We ran r²SCAN on W-for-Si substitution at the (114)[1-10] symmetric tilt grain boundary in WSi2 with the C11b structure (areal concentration: one antisite defect in every 0.82 nm²) (remark: not checked against measurements; the fracture surfaces are metastable) and found that its E_seg(free surface) − E_seg(interface) per antisite atom in the Rice-Wang model, with E_seg negative if bound and the surface site the one left by cleavage is 0.87 eV, its change in the work of separation per area (antisite atom left where the cleavage finds it) is 0.17 J/m² and its free-surface segregation energy from a substitutional site in bulk WSi2 (negative if bound) (antisite atom left where the cleavage finds it) is -2.37 eV.

We ran PBEsol on Ti substituting for Si at the metastable form of the coincidence interface of C54 TiSi2(001) with N-terminated TiN(111) (interfacial area of 1.38 nm² per antisite, 7:19 surface-cell matching, rotated 4.2°, strains of -3.1% and -3.6% applied to TiN, a the shortest and c the longest lattice axis) (remark: the same calculation in r2SCAN missed its lab check; an idealized interface, with no sites tried inside the TiN; the clean interface may be only metastable; the fracture surfaces are metastable; the conductor would break within itself first) and found that its Rice–Wang strengthening energy per antisite atom on the TiSi2 fracture surface (positive if strengthening, negative if embrittling) is 1.79 eV.

We ran PBEsol on Cu_Al at the (112)[1-10] symmetric tilt grain boundary in θ-CuAl2 (areal concentration: one antisite defect in every 0.83 nm²) (remark: not checked against measurements; the fracture surfaces are metastable) and found that its E_seg(free surface) − E_seg(interface) per antisite atom in the Rice-Wang model, with E_seg negative if bound and the surface site the one left by cleavage is 0.41 eV.

When Mo-for-Si substitution at the (114)[1-10] symmetric tilt grain boundary in MoSi2 with the C11b structure (areal concentration: one antisite defect in every 0.81 nm²) is calculated with RPBE (remark: not checked against measurements; the fracture surfaces are metastable), the E_seg(free surface) − E_seg(interface) per antisite atom in the Rice-Wang model, with E_seg negative if bound and the surface site the one left by cleavage is 1.21 eV.

When Si_Ti at the (101) twin boundary in C54 TiSi2 (one antisite atom per 0.80 nm², with a the shortest axis and c the longest) is calculated with r²SCAN (remark: not checked against measurements; the host has moments that may be an artifact), the embrittling potency per antisite atom in the Rice-Wang model, in the sign convention negative = embrittler and positive = cohesion enhancer, for the most stable site on either fracture surface is -2.75 eV, the ΔW_sep per area (antisite at its most stable site on either fracture surface) is -0.55 J/m^2 and the antisite free-surface segregation energy, preferred site on either fracture surface vs bulk TiSi2 substitutional site (negative if favourable) is -3.29 eV.

We ran r²SCAN on Ru substituting for Al at the RuAl(110)/Ta-terminated WC-type TaN(0001) coincidence interface (antisite areal density 1/1.51 nm⁻², 6:10 coincidence-site supercell, twisted by 24.7°, with 1.6% and -0.5% strain on TaN) (remark: this method missed its lab check; an idealized interface, with no sites tried inside the TaN; the host has moments that may be an artifact; may not be fully relaxed; the conductor would break within itself first) and found that its Rice–Wang strengthening energy per antisite atom on the TaN fracture surface (positive if strengthening, negative if embrittling) is 1.55 eV and its antisite-induced change in the work of separation per area, TaN fracture surface is 0.16 J/m^2.

When Si substituting for Ni at the metastable form of the coincidence interface of Si-terminated NiSi2(111) with N-terminated TiN(111) (antisite areal density 1/0.88 nm⁻², 7:12 coincidence-site supercell, twisted by 10.9°, with -2.8% and -2.8% strain on TiN) is calculated with PBEsol (remark: the same calculation in r2SCAN missed its lab check; an idealized interface, with no sites tried inside the TiN; the clean interface may be only metastable; the conductor would break within itself first; the fracture surfaces are metastable), the Rice–Wang strengthening energy per antisite atom on the TiN fracture surface (positive if strengthening, negative if embrittling) is -1.23 eV.

We ran PBEsol on Sc substituting for Al at the Σ5 (310)[001] symmetric tilt grain boundary in L12 Al3Sc (one antisite atom per 1.06 nm²) (remark: not checked against measurements) and found that its embrittling potency per antisite atom in the Rice-Wang model, in the sign convention negative = embrittler and positive = cohesion enhancer, for the most stable site on either fracture surface is 0.30 eV.

When Al_Ru at the Σ5 (210)[001] STGB of CsCl-type RuAl (areal concentration: one antisite defect in every 1.19 nm²) is calculated with RPBE (remark: not checked against measurements), the embrittling potency per antisite atom in the Rice-Wang model, in the sign convention negative = embrittler and positive = cohesion enhancer, for the most stable site on either fracture surface is -0.63 eV.

We ran RPBE on Co substituting for Si at the coincidence interface of Si-terminated CoSi2(111) with N-terminated wurtzite AlN(000-1) (antisite areal density 1/1.10 nm⁻², 9:13 coincidence-site supercell, twisted by 13.9°, with 0.7% and 0.7% strain on AlN) (remark: the same calculation in r2SCAN missed its lab check; an idealized interface, with no sites tried inside the AlN; the conductor would break within itself first) and found that its Rice–Wang strengthening energy per antisite atom on the CoSi2 fracture surface (positive if strengthening, negative if embrittling) is -0.30 eV.

When Si substituting for Mo at the coincidence interface of tetragonal MoSi2(110) with β-Si3N4(0001) (antisite areal density 1/0.53 nm⁻², 3:1 coincidence-site supercell, twisted by 29.9°, with 3.1% and 2.8% strain on Si3N4) is calculated with RPBE (remark: the same calculation in r2SCAN missed its lab check; an idealized interface, with no sites tried inside the Si3N4; the two sides sheared, so it depends on the coverage; the fracture surfaces are metastable), the Rice–Wang strengthening energy per antisite atom on the MoSi2 fracture surface (positive if strengthening, negative if embrittling) is 0.19 eV.

We ran PBEsol on Si substituting for Co at the Σ11 (113)[1-10] symmetric tilt grain boundary in fluorite CoSi2 (one antisite atom per 0.94 nm²) (remark: not checked against measurements; the fracture surfaces are metastable) and found that its E_seg(free surface) − E_seg(interface) per antisite atom in the Rice-Wang model, with E_seg negative if bound and the surface site the one left by cleavage is -1.04 eV.